Compound & Symmetry & Method & Result \\
\hline
Ba2ZrSnO6 & Fm-3m & r2SCAN meta-GGA & D$_{calc}$ 6.66 g/cc; ΔE vs. competing phases -11 meV per atom; E$_{coh}$ 6.04 eV/atom \\
MgPtGa & Pnma & r2SCAN meta-GGA & D$_{calc}$ 9.53 g/cc; ΔE vs. competing phases -27 meV per atom; E$_{coh}$ 4.19 eV/atom; N(E$_F$) 0.31 per eV per atom \\
Th$_2$CoSi$_3$ & Imm2 & r2SCAN+rVV10 & D$_{calc}$ 8.59 g/cc; ΔE vs. competing phases 41 meV per atom; E$_{coh}$ 6.14 eV/atom; N(E$_F$) 0.58 per eV per atom \\
MgAlF$_5$ & C2/c & r2SCAN meta-GGA & D$_{calc}$ 3.11 g/cc; ΔE vs. competing phases 46 meV per atom; E$_{coh}$ 5.19 eV/atom \\